DFT results

Task: estimate the r2SCAN shifted to the HSE06 gap result for Bi2Ge3O9 [P6_3/m].
Answer: refractive index in the long-wavelength limit 1.90, high-frequency dielectric constant ε∞ 3.61, refractive index at 589 nm 1.94, long-wavelength refractive-index anisotropy 0.022, Δn at 589 nm 0.026 and Abbe value 32

Q: What does r2SCAN with spin–orbit coupling give for Cs2Li2P2Se6 [C2/m]?
A: The valence-band spin splitting is 0.00 meV, the k-linear spin-splitting coefficient of the valence band is 0.00 eV Å, the CB spin splitting is 0.00 meV and the conduction-band spin-splitting coefficient α is 0.00 eV Å.

Task: estimate the r2SCAN result for HgTb [Pm-3m].
Answer: DOS at EF with SOC 0.81 per eV per atom

Task: estimate the r2SCAN+rVV10 result for Bi3Ni4La4Sb5 [P-4m2].
Answer: unscreened Drude plasma energy 3.66 eV, minimum unscreened plasma energy over polarizations 1.89 eV, lowest-energy plasmon 14.40 eV, solar absorptance at zero transmittance 43 %, T_vis of a 10 nm film 34 % and bandwidth of hyperbolic dispersion 0.00 eV

Q: What does r2SCAN give for Ga2InNi [Cmcm]?
A: The Ga 4s PDOS per atom integrated over occupied states is 1.1, the DOS-weighted average of E − EF over occupied Ga 4s states is -6.36 eV, the Ga 4p PDOS per atom integrated over occupied states is 2.2 and the DOS-weighted average of E − EF over occupied Ga 4p states is -4.03 eV.

Q: What does r2SCAN give for Sn2InY [I4/mmm]?
A: The Y 4d PDOS at EF (states/eV/Y atom) is 0.47, the In 5s PDOS at EF (states/eV/In atom) is 0.054, the In 5p PDOS at EF (states/eV/In atom) is 0.21, the Sn 5s PDOS at EF (states/eV/Sn atom) is 0.076 and the Sn 5p PDOS at EF (states/eV/Sn atom) is 0.25.

Task: estimate the r2SCAN result for Zn2SrK2O4 [C2/m].
Answer: computed smallest direct band-gap energy Eg,dir 2.50 eV

Task: estimate the r2SCAN result for Ga4CuCoSc2 [Amm2].
Answer: DOS at EF 0.39 per eV per atom

Q: What does r2SCAN give for SnFe4Sc [F-43m]?
A: The Sc atomic magnetic moment μ(Sc) is -0.48 Bohr magnetons, the Fe atomic magnetic moment μ(Fe) is 2.78 Bohr magnetons and the Sn atomic magnetic moment μ(Sn) is -0.03 Bohr magnetons.

Q: What does r2SCAN+U give for CrMnTl2F6 [I4/mmm]?
A: The ab-plane effective electron mass is 0.40 m0 and the effective electron mass in the c direction is 0.77 m0.

Task: estimate the r2SCAN result for Ru3Ti2Si [Cmmm].
Answer: Vzz(Si) -0.83 ×10²¹ V/m² and electric field gradient asymmetry η at the silicon nucleus 0.42

Task: estimate the HSE06 result for Fe2WO6 [Pnnm].
Answer: computed smallest direct band-gap energy Eg,dir 3.18 eV and computed band gap with SOC 3.16 eV

Q: What does HSE06 give for Cu3FrO2 [P-3m1]?
A: The computed Eg is 2.7 eV.

Q: What does r2SCAN+rVV10 give for K5PaSe5 [C2/m]?
A: The minimum Pa–Se interatomic distance is 2.74 angstrom and the minimum K–Se interatomic distance is 3.10 angstrom.

Q: What does r2SCAN give for Au2RhZr [P4/nmm]?
A: The DOS at EF is 0.54 per eV per atom.

Q: What does r2SCAN give for CeAlSi2 [P-3m1]?
A: The Ce 5d PDOS at EF (states/eV/Ce atom) is 0.35, the Ce 4f PDOS at EF (states/eV/Ce atom) is 0.66, the Al 3p PDOS at EF (states/eV/Al atom) is 0.077 and the Si 3p PDOS at EF (states/eV/Si atom) is 0.12.

Task: estimate the r2SCAN result for Ru5Mo2W [Fmm2].
Answer: real part of the dielectric function at 633 nm 4.6 and ε″(633 nm) 40

Task: estimate the r2SCAN result for CuCo3Hf8 [C222].
Answer: spontaneous magnetization 0.055 T and spin polarization of the density of states at the Fermi level -3 %

Task: estimate the r2SCAN result for Nb7As4 [C2/m].
Answer: DOS at EF 0.54 per eV per atom

Q: What does HSE06 give for TaOI2Cl [C2/m]?
A: The computed smallest direct band-gap energy Eg,dir is 1.94 eV, the computed band gap with SOC is 1.81 eV and the computed direct gap Eg,dir with spin-orbit coupling included is 1.83 eV.

Q: What does r2SCAN+rVV10 give for TiTaTe4 [P-3m1]?
A: The interband imaginary permittivity ε″ at 3 eV is 8.6 and the interband imaginary permittivity ε″ at 5 eV is 7.9.

Task: estimate the r2SCAN result for Ga3Ru2La2 [P-1].
Answer: elastic stiffness constant C24 7.3 GPa, elastic stiffness constant C25 -8.0 GPa, elastic stiffness constant C26 0.1 GPa, elastic stiffness constant C34 18.0 GPa, elastic stiffness constant C35 -5.0 GPa and elastic stiffness constant C36 -4.3 GPa

Q: What does r2SCAN give for Tl5Pr3 [Cmcm]?
A: The bandwidth of hyperbolic dispersion is 0.00 eV and the mean interband ε″ (800–2500 nm) is 38.

Experimentally, CaSnO3 (Pnma) has a longitudinal speed of sound of 6.97 km/s (orthorhombic, polycrystal) and a transverse speed of sound of 4.02 km/s (orthorhombic, polycrystal).
Q: What does r2SCAN give for CaSnO3 [Pnma]?
A: The bulk-to-shear modulus ratio is 1.87, the longitudinal sound velocity is 7.17 km s⁻¹, the transverse wave speed cT is 4.00 km s⁻¹, the mean acoustic wave velocity is 4.46 km s⁻¹, the Debye temperature (ΘD) is 574 K and the κL,min is 1.6 W m⁻¹ K⁻¹.